DFT results

## 4H-carborundum, pair made of a sulfur-on-carbon substitution and a scandium-on-silicon substitution, 4H polytype, charge +1, C3v symmetry, atom: the defect's S, with 3 Si and 1 Sc as neighbours
RPBE at r2SCAN's lattice results
highest single-atom vibrational wavenumber with all other atoms frozen: 398 cm⁻¹